DFT results

cubic LiScNiSi (F4̄3m)
functional: SCAN
atomic volume: 13.1 Å^3/atom

cubic Cs₃AsF₆ (Fm3̄m)
functional: WC
atomic volume: 22.3 Å^3/atom

CaMgAg2Au3 (C2)
functional: DFT (r2SCAN)
atomic volume: 19.5 Å^3/atom

rhombohedral Sc₄Ir₃ (R3̄m), uniaxially strained by -1% along [112̄0]
functional: PET-OMat-S (machine-learned potential)
atomic volume: 18.9 Å^3/atom